Computed values

BeCuF4 in P21/c | PBEsol | shear modulus (Hill average): 43.39 GPa | Young's modulus (Hill average): 110.2 GPa | highest zone-centre vibration of the computed cell: 675.6 cm⁻¹ | largest spin moment on one atom: 0.731 μB | Poisson's ratio (Hill average): 0.270 | longitudinal speed of sound in a polycrystal: 5.612 km/s
ordered Zr2As0.5P0.5 in No. 74 | MACE-MPA-0 (machine-learned potential) | shear modulus (Hill average): 67.36 GPa | Young's modulus (Hill average): 176.9 GPa | highest zone-centre vibration of the computed cell: 305.0 cm⁻¹ | energy of mixing from Zr2As and Zr2P in the P4/nmm structure: 14.02 meV/atom | Poisson's ratio (Hill average): 0.313 | longitudinal speed of sound in a polycrystal: 5.948 km/s
BVO4 in No. 141 | PET-OMAD-S (machine-learned potential) | shear modulus (Hill average): 161.7 GPa | Young's modulus (Hill average): 404.5 GPa | elastic constant C11: 495.4 GPa | elastic constant C12: 62.07 GPa | elastic constant C13: 195.0 GPa | elastic constant C33: 600.8 GPa
MoNb2N3 in Cm | PET-OMAD-S (machine-learned potential) | shear modulus (Hill average): 180.3 GPa | Young's modulus (Hill average): 453.4 GPa | Poisson's ratio (Hill average): 0.257 | longitudinal speed of sound in a polycrystal: 8.000 km/s | transverse speed of sound in a polycrystal: 4.574 km/s | elastic Debye temperature: 693.3 K
Al5P2Sb3 in R3m | PET-MAD-S 1.6 (machine-learned potential) | shear modulus (Hill average): 32.28 GPa | Young's modulus (Hill average): 82.07 GPa | elastic constant C11: 104.6 GPa | elastic constant C12: 37.38 GPa | elastic constant C13: 32.95 GPa | elastic constant C33: 123.3 GPa
TlPSSe2 in Immm | PBEsol | shear modulus (Hill average): 9.31 GPa | Young's modulus (Hill average): 23.95 GPa | Poisson's ratio (Hill average): 0.286 | longitudinal speed of sound in a polycrystal: 2.363 km/s | transverse speed of sound in a polycrystal: 1.294 km/s
CsAgO2 in No. 15 | SevenNet-l3i5+D3(BJ) (machine-learned potential) | shear modulus (Hill average): 9.36 GPa | Young's modulus (Hill average): 25.14 GPa | Poisson's ratio (Hill average): 0.343 | longitudinal speed of sound in a polycrystal: 2.917 km/s | transverse speed of sound in a polycrystal: 1.427 km/s | elastic Debye temperature: 164.0 K
HgCd2SSe2 in No. 156 | PET-MAD-S 1.6 (machine-learned potential) | shear modulus (Hill average): 14.18 GPa | Young's modulus (Hill average): 38.94 GPa | elastic constant C11: 74.40 GPa | elastic constant C12: 40.98 GPa | elastic constant C13: 37.11 GPa | elastic constant C33: 80.47 GPa
Na2InRhCl6 in R3 | PBEsol | shear modulus (Hill average): 8.39 GPa | Young's modulus (Hill average): 21.64 GPa | elastic constant C11: 40.83 GPa | elastic constant C12: 18.26 GPa | elastic constant C13: 7.17 GPa | elastic constant C33: 20.71 GPa
CrSbF6 in R-3 | PBEsol0 | shear modulus (Hill average): 19.07 GPa | Young's modulus (Hill average): 36.09 GPa | elastic constant C11: 33.68 GPa | elastic constant C12: -16.97 GPa | elastic constant C13: 10.26 GPa | elastic constant C33: 46.82 GPa
WTaGeSi3 in Amm2 | PET-MAD-S 1.6 (machine-learned potential) | shear modulus (Hill average): 144.6 GPa | Young's modulus (Hill average): 336.7 GPa | Poisson's ratio (Hill average): 0.164 | longitudinal speed of sound in a polycrystal: 5.958 km/s | transverse speed of sound in a polycrystal: 3.777 km/s | elastic Debye temperature: 510.2 K
In2Ga2Se3Te in Cm | SevenNet-0+D3(BJ) (machine-learned potential) | shear modulus (Hill average): 11.49 GPa | Young's modulus (Hill average): 30.19 GPa | Poisson's ratio (Hill average): 0.314
K2Li4BiAs in No. 25 | PET-OMat-S (machine-learned potential) | shear modulus (Hill average): 11.88 GPa | Young's modulus (Hill average): 28.84 GPa | highest zone-centre vibration of the computed cell: 408.8 cm⁻¹ | energy of mixing from KLi2Bi and KLi2As in the Pmmn structure: 11.40 meV/atom | Poisson's ratio (Hill average): 0.214 | longitudinal speed of sound in a polycrystal: 3.283 km/s
NaAlS2 in No. 15 | PBEsol | shear modulus (Hill average): 15.38 GPa | Young's modulus (Hill average): 38.01 GPa | highest zone-centre vibration of the computed cell: 497.4 cm⁻¹ | Poisson's ratio (Hill average): 0.235 | longitudinal speed of sound in a polycrystal: 4.471 km/s | transverse speed of sound in a polycrystal: 2.631 km/s
GaPSiTe in No. 156 | rev-vdW-DF2 | shear modulus (Hill average): 19.52 GPa | Young's modulus (Hill average): 48.25 GPa | elastic constant C11: 106.2 GPa | elastic constant C12: 26.56 GPa | elastic constant C13: 16.51 GPa | elastic constant C33: 22.18 GPa
CaAg2GeS4 in No. 23 | SevenNet-0 (machine-learned potential) | shear modulus (Hill average): 6.74 GPa | Young's modulus (Hill average): 18.96 GPa | Poisson's ratio (Hill average): 0.408 | longitudinal speed of sound in a polycrystal: 3.184 km/s | transverse speed of sound in a polycrystal: 1.258 km/s | elastic Debye temperature: 150.8 K